At the MS2 level, a 2D form of monoclinic LiScI4 (C2/m) (2 layers) shows an electron affinity χ of 4.4 eV.

At the HSEsol level, a (0 1 0)-oriented monoclinic LiAuP2 surface (C2/m) (4.8 Å film) shows an electron affinity χ of 3.2 eV.